Calculated properties

r²SCAN+rVV10 predicts that a neutral Al atom on Si's site in clean Si(001)-2×1, calculated in a cell of four dimers (1.18 nm² surface cell) (remark: includes a rearrangement of the surface) has an average Al–host bond length for Al in the second atomic layer of 2.48 Å.